First-principles data

Compound, Case, Method, Remark, Result
α-cristobalite SiO2(101) at a hydroxyl coverage of 4.9 nm⁻² (one OH per silanol Si), "reaction O-GaMe2* + AcOH → O-GaMe(OAc)* + CH4 (co-reactant's ligand exchange; following O-H* + GaMe3 → O-GaMe2* + CH4; the grafted Ga is bonded to one O and one OH of the surface), 1.63 nm² cell", RPBE//r2SCAN+rVV10, not checked against measurements; includes a rearrangement of the surface, reactant Ead (negative for exothermic adsorption) -0.42 eV
(111) surface of germanium with every outermost atom terminated by a single hydrogen atom, "etch step (*Ge)SiH3 + H2O(g) → *GeH + SiH3(OH)(g) (H2O breaking the last Si-Ge back bond), 1.25 nm² cell", r2SCAN+rVV10, not checked against measurements, initial-state adsorption energy Ead (negative for binding) -0.14 eV; ΣE(isolated products) − ΣE(isolated reactants) -0.37 eV; ΔE (separated reactants → adsorbed products) -0.58 eV; desorption energy E_des of the volatile product 0.21 eV